B6 Ba2 O12 Pb1 (R-3, no. 148), La incorporated on the Ba sublattice (La$_{Ba}$), 1 of 4 replaced
functional: HISS
calculated largest energy gap near the Fermi level: 4.787 eV
calculated HOMO-LUMO gap: 0.000 eV
total magnetic moment per cell: 1 μ_B
maximum spin magnetic moment on a single atom: 0.191 μ_B

Lu1 N3 W1 (C2/c, no. 15)
functional: PBEsol
E$_f$: -1.05 eV/atom

C6 Hf5 Sc1, film, in (010) orientation,, approx. thickness: 10 Å, orientation: {110} (parent cubic basis), substitution: Zr for outermost Hf
functional: r²SCAN
DOS within ~0.2 eV of E$_F$: 0.321 states/eV per atom

Ag1 Ca2 N1 Rh1 (P4/mmm, no. 123), neutral vacant Rh site (Va$_{Rh}$), 30-atom supercell
functional: r²SCAN
DOS within ~0.4 eV of E$_F$: 0.379 states/eV per atom

Cd2 Mg2 Se3 Te1 (R3m, no. 160), (11-20) facet, 4.3 Å thick film
functional: MACE-MPA-0+D3(BJ) (machine-learned potential)
surface energy σ: 0.42 J/m²

Al1 Ga1 In6 Sb8 (Amm2, no. 38)
functional: r²SCAN
remark: doubtful: the gap is so narrow that the bands may be inverted
harmonic average of the effective mass of holes over crystal directions: 0.044 m_e

Hf5TiN5 (C2/m), neutral N vacancy (site 3 of 3), 33-atom cell, from the pure elements
functional: r²SCAN
remark: doubtful
defect formation enthalpy ΔH$_f$: 3.88 eV

Ba1 Cu1 Se3 Y1 (P2$_1$/m, no. 11)
functional: HSE06
V/N: 27.2 Å3/atom

Pb1 S3 Sn2 (P-1, no. 2), neutral vacant S site (Va$_{S}$) (site 1 of 3), 36-atom supercell
functional: r²SCAN
mean radial shift ⟨Δr⟩ of the defect's first neighbours (negative if inward): -0.235 angstrom
largest displacement of a host atom: 0.420 angstrom

monoclinic ZnMoO$_4$, (110) facet, 10.8 Å thick film
functional: HISS
E$_{vac}$ − E$_{CBM}$: 5.31 eV

Y3Au2Al (P4/mmm)
functional: TM
DOS within ~0.4 eV of E$_F$: 0.638 states/eV per atom

TiSnSi2O8 (Pmmm)
functional: PBEsol
electron effective mass: 0.88 m_e

Al6NAsSb4 (C2), neutral Sb vacancy (site 1 of 4), 36-atom cell, from the pure elements
functional: MACE-MPA-0+D3(BJ) (machine-learned potential)
defect formation enthalpy ΔH$_f$: 1.81 eV

As1 Hf1 Sb1 Zr1 (P-3m1, no. 164), (11-20) facet, 3.9 Å thick film
functional: r²SCAN
DOS within ~0.2 eV of E$_F$: 0.539 states/eV per atom

Ag1 Pt2 Sc4 (R-3m, no. 166)
functional: PBEsol
C33: 161.0 GPa
C44: 37.95 GPa
Poisson's ratio from the Hill-averaged bulk and shear moduli: 0.378
longitudinal sound velocity v$_l$ (polycrystalline): 4.270 km s⁻¹
polycrystalline shear wave velocity: 1.893 km s⁻¹
θ$_D$ from elastic constants: 236.1 K

Co3 Ir3 Mo2 (P-6m2, no. 187), Re incorporated on the Mo sublattice (Re$_{Mo}$) (site 1 of 2), 1 of 6 replaced
functional: r²SCAN
unit-cell edge length a: 5.364 angstrom
lattice parameter c: 4.245 angstrom
mean dopant-site bond length (CN = 12): 2.651 angstrom
relative change in volume per atom: -0.214 %